Calculated properties

We ran PBE0-D3(BJ)//ωB97X-D3(BJ) on the gas-phase abstraction Co(EtCp)2 + H → Co(cyclo[C(CH2CH2)CHCHCHCH])(EtCp) + H2 (remark: the same calculation in ωB97M-V missed its lab check on transition metals' reaction enthalpies; a species has a lower, rearranged form) and found that its reaction enthalpy ΔH_r (298 K) is -8.0 kJ mol⁻¹.
When the removal of one surface atom as H2O(g) on initially bare a-HfO2 with 7.5 HCl adsorbed per nm² (1.20 nm² supercell) is calculated with rev-vdW-DF2//r2SCAN+rVV10 (remark: not checked against measurements; a rebuilt layer, which a real surface needn't reach; an upper bound; one patch of a glass that a learned potential made), the removal energy at the easiest site found, with any ligands taken from the surface is 1.08 eV.
We ran HSE06 on r2SCAN geometries on an H atom (of a hydroxyl; nearest O at 1.001 and 1.61 Å; its O has Ga at 1.89 Å (which has 5 O), Ga at 1.89 Å (4 O)) at interstitial H (charge -1; as a hydroxyl; nearest metals Ga at 2.4 Å, Ga at 2.5 Å, Ga at 2.5 Å, Ga at 2.6 Å and Zn at 2.6 Å) in amorphous Ga-Zn oxide (Ga:Zn = 5:1) (remark: such values missed their lab check, which had only other elements; a learned potential made the glass; metals trap two of the electrons; includes a lasting rearrangement of the glass) and found that its ²H C_Q is 0.185 MHz and its η_Q is 0.17.
We ran rev-vdW-DF2 on TiI adsorbed on Al-terminated γ-TiAl(110) precovered with 17.5 Al per nm² (1.37 nm² cell) and found that its smallest bond length between Ti of the adsorbate and Al of the surface is 2.69 Å and its length of the Ti–I bond in the adsorbed state is 2.58 Å.
We ran r2SCAN+rVV10 on the reaction O-H* + ZnEt2 → O-ZnEt* + C2H6 (first ligand exchange) on amorphous Al2O3 with 7.2 OH/nm² (1.11 nm² supercell) (remark: one patch of a glass that a learned potential made) and found that its ZPE correction to the activation barrier, relative to the adsorbed state is -0.11 eV, its ZPE correction to the apparent activation barrier, measured from the separated reactants is -0.10 eV, its change in the pre-reaction adsorption energy on including ZPE is 0.01 eV and its ZPE contribution to the overall reaction energy, with reactants and products both at infinite separation is 0.01 eV.
When the band of the N-H stretch of hydrogen-bonded NH2 bonded to Hf and Si (one mode per cell) at the reacting site after the step N-H* + HfCl4 → N-HfCl3* + HCl on β-Si3N4(10-10) functionalized with NH2 at 4.5/nm² and NH at 4.5/nm² (1.3 nm² surface cell) is calculated with r2SCAN+rVV10 (remark: the product may have lower forms), the d_avg of the bonds involved in the stretching mode is 1.041 Å, the bond-projected interatomic force constant in Cartesian coordinates is 30.3 eV/Å² and the HB length (H...N) is 1.82 Å.
We ran PBEsol on HSE06 geometries on a Sc substitutional on Si in Si2N2O (disilicon dinitride oxide) (space group Cmc2_1) (charge +1, spin 1, about C1 symmetry, nucleus: Sc with 1 O at 1.85 Å and 4 N at 1.97 to 2.87 Å, part of the defect, 2.17 Å from the atom with the most spin) (remark: not checked against measurements; the sign means little, as η is near 1) and found that its e²qQ/h of ⁴⁵Sc is 49.6 MHz.
When a free-standing 0.56 nm diameter [111] nanowire of OsSi (space group Pm-3m) (10 atoms per repeat, as Os5Si5) is calculated with PBEsol on rescaled r2SCAN geometries (remark: partly reconstructed from the ideal cut; its moments gain little, and may vanish with more k-points), the DOS at E_F is 1.25 states/(eV atom).
We ran optB88-vdW//rev-vdW-DF2 on the reaction Ru(C2H5)Cp(CO)2* + O* → Ru(C2H4)Cp(CO)2* + OH* on Ru(10-11) (remark: this method puts whole depositions too far uphill; a ligand is bound by another atom than usual; an adsorbate's ring lies on the surface, and has nearly left its metal) and found that its energy change of the surface reaction, each species adsorbed on its own is -1.15 eV.
We ran r2SCAN on HSE06 geometries on a complex of a vacant Ga site and a Te substitutional on P in GaP (gallium phosphide) (charge +1, spin 3/2, about C3v symmetry, nucleus: Ga with 4 P at 2.35 to 2.36 Å, 2.35 Å from the atom with the most spin, mean of 6 alike) (remark: the ground state is unsure) and found that its integrated spin magnetization in the atom's Voronoi volume is 0.005 electrons.
When an O atom (bonded to 2 In and 1 Ga; 2.87 Å from the defect) at an O vacancy (charge +2; the missing O was bonded to 1 In, 2 Ga and 1 Zn; nearest metals Zn at 2.2 Å, Ga at 2.3 Å, Ga at 2.3 Å, In at 2.5 Å and Ga at 3.3 Å) in amorphous indium gallium zinc oxide with an atomic ratio of In:Ga:Zn = 2:3:1 is calculated with LAK on r2SCAN geometries (remark: such values missed their lab check; a learned potential made the glass; includes a lasting rearrangement of the glass), the oxygen-17 quadrupolar coupling C_Q is 4.07 MHz.
We ran HSE06 on r2SCAN geometries on a Ga atom (bonded to 4 O; 3.53 Å from the defect) at an O vacancy (charge 0; the missing O was bonded to 1 Ga and 3 Zn; nearest metals Ga at 1.6 Å, Zn at 1.6 Å, Zn at 2.1 Å, Zn at 2.4 Å and Ga at 3.4 Å) in amorphous In-Ga-Zn oxide (In:Ga:Zn = 1:3:6) (remark: such values missed their lab check; a learned potential made the glass) and found that its ⁷¹Ga quadrupolar coupling constant C_Q is 16.0 MHz.